At the RPBE on rescaled rev-vdW-DF2 geometries level, one hydrogen atom replacing silicon in the outermost plane of the silicon-terminated (111) face of TiSi2 in the C54 structure (axes a < b < c, H sits at the side of the vacancy, whose formation is included) (remark: the same calculation in rev-vdW-DF2 missed its lab check on pure metals; the clean surface is partly reconstructed) shows a substitution energy (H taken from gaseous ½ H2, Si returned to solid Si) of 0.16 eV and an impurity segregation energy, E(this site) − E(same site type 4.4 Å deep) of -1.75 eV.
At the BEEF-vdW on rescaled rev-vdW-DF2 geometries level, substitutional Ti on one Si site 4.4 Å below the Si-terminated (112) surface of tetragonal MoSi2 (remark: the same calculation in rev-vdW-DF2 missed its lab check on pure metals) shows a substitution energy of Ti for Si relative to bulk Ti and bulk Si of 0.63 eV.
According to RPBE on rescaled rev-vdW-DF2 geometries, Pd(100) with one top-layer Pd atom replaced by Pt (remark: the same calculation in rev-vdW-DF2 missed its lab check on pure metals) has a substitution energy of Pt for Pd relative to bulk Pt and bulk Pd of 0.10 eV and an impurity segregation energy, E(this site) − E(same site type 3.9 Å deep) of 0.19 eV.
At the RPBE on rescaled rev-vdW-DF2 geometries level, substitutional Sn at the Si site 1.9 Å below the Co/Si-terminated CoSi2(110) surface (remark: the same calculation in rev-vdW-DF2 missed its lab check on pure metals) shows an E_sub (Sn replacing Si, solid α-Sn and solid Si references) of 1.64 eV and an impurity segregation energy, E(this site) − E(same site type 3.8 Å deep) of -0.07 eV.
According to BEEF-vdW on rescaled rev-vdW-DF2 geometries, one iodine atom incorporated in MnP-type RhSi at the rhodium lattice site 0.5 Å below the (011) surface terminated by silicon (b < a < c setting, I relaxes off-site) (remark: the same calculation in rev-vdW-DF2 missed its lab check on pure metals) has an E_sub (I from HI(g) − ½H2(g), Rh to Rh(s)) of 0.80 eV.
According to RPBE on rescaled rev-vdW-DF2 geometries, a single nitrogen atom substituted into the iridium lattice 2.2 Å beneath the (111) face (N does not stay on-site when relaxed) (remark: the same calculation in rev-vdW-DF2 missed its lab check on pure metals) has a ΔE for host + NH3(g) → host with N in place of one Ir + 3/2 H2(g) + Ir(s) of 4.06 eV and an impurity segregation energy, E(this site) − E(same site type 4.4 Å deep) of -0.67 eV.
At the r2SCAN+rVV10 on rescaled rev-vdW-DF2 geometries level, a single chlorine atom substituted into the ruthenium lattice 3.0 Å beneath the (10-10) face (remark: the same calculation in rev-vdW-DF2 missed its lab check on pure metals) shows an E_sub (Cl from HCl(g) − ½H2(g), Ru to Ru(s)) of 4.66 eV and an impurity segregation energy, E(this site) − E(same site type 4.6 Å deep) of 0.02 eV.
At the r2SCAN+rVV10 on rescaled rev-vdW-DF2 geometries level, substitutional Sc at the Si site 0.3 Å below the Ni/Si-terminated NiSi(111) surface (indices refer to a cell with b < a < c) (remark: the same calculation in rev-vdW-DF2 missed its lab check on pure metals) shows a substitution energy of Sc for Si relative to bulk Sc and bulk Si of -1.16 eV and an impurity segregation energy, E(this site) − E(same site type 4.9 Å deep) of -1.25 eV.
According to r2SCAN+rVV10 on rescaled rev-vdW-DF2 geometries, Al/Rh-terminated RhAl(110) with one outermost Al atom replaced by Ti (remark: the same calculation in rev-vdW-DF2 missed its lab check on pure metals) has a substitution energy of Ti for Al relative to bulk Ti and bulk Al of 0.47 eV and an impurity segregation energy, E(this site) − E(same site type 4.3 Å deep) of 0.09 eV.
According to RPBE on rescaled rev-vdW-DF2 geometries, a single iodine atom substituted into the copper lattice 3.7 Å beneath the (110) face (remark: the same calculation in rev-vdW-DF2 missed its lab check on pure metals) has an E_sub (I from HI(g) − ½H2(g), Cu to Cu(s)) of 2.81 eV.
At the rev-vdW-DF2 level, Al in place of one Ru atom 2.1 Å below the Al/Ru-terminated RuAl(110) surface (remark: this method missed its lab check on pure metals) shows a substitution energy of Al for Ru relative to bulk Al and bulk Ru of -0.36 eV and an impurity segregation energy, E(this site) − E(same site type 4.2 Å deep) of -0.66 eV.
At the rev-vdW-DF2 level, S in place of one Al atom 4.7 Å below the Al(111) surface (remark: this method missed its lab check on pure metals) shows a substitutional formation energy E_f (μ_S from gaseous H2S minus H2, μ_Al from bulk solid Al) of 0.14 eV.
At the r2SCAN+rVV10 on rescaled rev-vdW-DF2 geometries level, substitutional Hf at a top-layer Al site of the Al-terminated θ-CuAl2(001) surface (remark: the same calculation in rev-vdW-DF2 missed its lab check on pure metals; run without spin, though it may be magnetic) shows a substitution energy of Hf for Al relative to bulk Hf and bulk Al of 0.13 eV and an impurity segregation energy, E(this site) − E(same site type 4.7 Å deep) of 0.53 eV.
At the BEEF-vdW on rescaled rev-vdW-DF2 geometries level, substitutional Zn at the Ir site 0.8 Å below the Si-terminated IrSi(011) surface (indices refer to a cell with b < a < c) (remark: the same calculation in rev-vdW-DF2 missed its lab check on pure metals) shows a substitution energy of Zn for Ir relative to bulk Zn and bulk Ir of 0.68 eV.
At the RPBE on rescaled rev-vdW-DF2 geometries level, a single fluorine atom substituted into the niobium lattice 4.6 Å beneath the (110) face (F does not stay on-site when relaxed) (remark: the same calculation in rev-vdW-DF2 missed its lab check on pure metals) shows an E_sub (F from HF(g) − ½H2(g), Nb to Nb(s)) of 2.17 eV.
At the r2SCAN+rVV10 on rescaled rev-vdW-DF2 geometries level, Cl in place of one Rh atom 2.2 Å below the Rh(111) surface (remark: the same calculation in rev-vdW-DF2 missed its lab check on pure metals; the slab may have a lower magnetic state) shows an E_sub (Cl from HCl(g) − ½H2(g), Rh to Rh(s)) of 3.56 eV and an impurity segregation energy, E(this site) − E(same site type 4.3 Å deep) of -0.08 eV.
At the rev-vdW-DF2 level, Ga substituting for one Al atom at a depth of 4.0 Å in Al-terminated Al3Ti(110) (remark: this method missed its lab check on pure metals) shows a ΔE for host + GaH3(g) → host with Ga in place of one Al + 3/2 H2(g) + Al(s) of -1.55 eV.
At the rev-vdW-DF2 level, a single germanium atom substituted into the molybdenum lattice 2.5 Å beneath the (111) face (remark: this method missed its lab check on pure metals) shows a substitution energy of Ge for Mo relative to bulk Ge and bulk Mo of 0.54 eV and an impurity segregation energy, E(this site) − E(same site type 5.2 Å deep) of 0.12 eV.
At the BEEF-vdW on rescaled rev-vdW-DF2 geometries level, substitutional Cu at the Ni site 0.7 Å below the Si-terminated NiSi2(111) surface (remark: the same calculation in rev-vdW-DF2 missed its lab check on pure metals) shows a Cu_Ni defect formation energy (μ_Cu from solid Cu, μ_Ni from ferromagnetic bulk Ni) of 1.51 eV and an impurity segregation energy, E(this site) − E(same site type 3.8 Å deep) of -0.36 eV.
At the r2SCAN+rVV10 on rescaled rev-vdW-DF2 geometries level, Ni-terminated δ-Ni2Si(100) with Sn substituted for one Si atom 0.6 Å below the surface (b < a < c setting, Sn relaxes off-site) (remark: the same calculation in rev-vdW-DF2 missed its lab check on pure metals; the clean slab may be magnetic) shows an E_sub (Sn replacing Si, solid α-Sn and solid Si references) of 0.46 eV.
At the RPBE on rescaled rev-vdW-DF2 geometries level, Pt substituting for one Ru atom at a depth of 0.2 Å in Ru/Si-terminated RuSi(110) (CsCl structure) (remark: the same calculation in rev-vdW-DF2 missed its lab check on pure metals) shows a substitution energy of Pt for Ru relative to bulk Pt and bulk Ru of -0.28 eV and an impurity segregation energy, E(this site) − E(same site type 4.2 Å deep) of -0.96 eV.
At the rev-vdW-DF2 level, Pt in place of one W atom 4.6 Å below the W(100) surface (remark: this method missed its lab check on pure metals) shows a substitution energy of Pt for W relative to bulk Pt and bulk W of 0.74 eV.
According to RPBE on rescaled rev-vdW-DF2 geometries, ferromagnetic Co(0001) with one Co atom at a depth of 4.0 Å replaced by I (remark: the same calculation in rev-vdW-DF2 missed its lab check on pure metals) has a substitution energy with I referenced to HI(g) − ½ H2(g) and Co to ferromagnetic bulk Co of 3.38 eV.
At the RPBE on rescaled rev-vdW-DF2 geometries level, ferromagnetic Ni(111) with one Ni atom at a depth of 2.0 Å replaced by F (remark: the same calculation in rev-vdW-DF2 missed its lab check on pure metals) shows a substitution energy with F referenced to HF(g) − ½ H2(g) and Ni to ferromagnetic bulk Ni of 3.13 eV and an impurity segregation energy, E(this site) − E(same site type 4.0 Å deep) of -0.14 eV.
According to rev-vdW-DF2, one magnesium atom incorporated on the aluminum sublattice of NiAl at 2.1 Å below the Al/Ni-terminated (110) face (remark: this method missed its lab check on pure metals) has a substitution energy of Mg for Al relative to bulk Mg and bulk Al of 0.98 eV and an impurity segregation energy, E(this site) − E(same site type 4.2 Å deep) of 0.13 eV.
According to BEEF-vdW on rescaled rev-vdW-DF2 geometries, Al/Ir-terminated IrAl(110) with one outermost Al atom replaced by Mo (remark: the same calculation in rev-vdW-DF2 missed its lab check on pure metals) has a substitution energy of Mo for Al relative to bulk Mo and bulk Al of 2.36 eV and an impurity segregation energy, E(this site) − E(same site type 4.4 Å deep) of -1.06 eV.
According to rev-vdW-DF2, Ag substituting for one Si atom at a depth of 4.1 Å in Si-terminated NbSi2(10-12) (remark: this method missed its lab check on pure metals) has a substitution energy of Ag for Si relative to bulk Ag and bulk Si of 2.38 eV.
At the r2SCAN+rVV10 on rescaled rev-vdW-DF2 geometries level, Mo substituting for one Al atom at a depth of 2.7 Å in Al-terminated γ-TiAl(110) (reference cell for Miller indices: 4 atoms) (remark: the same calculation in rev-vdW-DF2 missed its lab check on pure metals; the slab may have a lower magnetic state) shows a substitution energy of Mo for Al relative to bulk Mo and bulk Al of 0.95 eV and an impurity segregation energy, E(this site) − E(same site type 5.5 Å deep) of 0.09 eV.
At the r²SCAN level, an Rh atom occupying an Ta site in amorphous Ta50Si20N30 (unweighted average over sites) (remark: not checked against measurements; a learned potential made the glass) shows an energy of substitution with Rh and Ta chemical potentials taken from the bulk elements of 0.63 eV.
According to RPBE on rescaled rev-vdW-DF2 geometries, Mo substituting for one Al atom at a depth of 4.0 Å in Al-terminated Al3Ta(110) (remark: the same calculation in rev-vdW-DF2 missed its lab check on pure metals) has a substitution energy of Mo for Al relative to bulk Mo and bulk Al of 1.31 eV.
At the r2SCAN+rVV10 on rescaled rev-vdW-DF2 geometries level, Cl in place of one Si atom 5.6 Å below the Si-terminated ZrSi2(021) surface (axes c < a < b) (remark: the same calculation in rev-vdW-DF2 missed its lab check on pure metals) shows an E_sub (Cl from HCl(g) − ½H2(g), Si to Si(s)) of 2.07 eV.
According to r2SCAN+rVV10 on rescaled rev-vdW-DF2 geometries, Ti in place of one Al atom in the top plane of the Al/Co-terminated CoAl(110) surface (remark: the same calculation in rev-vdW-DF2 missed its lab check on pure metals; the slab may have a lower magnetic state) has a substitution energy of Ti for Al relative to bulk Ti and bulk Al of 0.10 eV and an impurity segregation energy, E(this site) − E(same site type 4.1 Å deep) of 0.03 eV.